Calculated properties

Formula & Space group & Method & Neel temperature [K] & Mean field temperature [K] & Curie Weiss temperature [K] & Magnon bandwidth [meV] & Fastest magnon speed [km/s] \\
\hline
FrGdHgSe3 & Cmcm & r²SCAN+rVV10 & 3.0 & 7.4 & -8.1 & 0.55 & 0.30 \\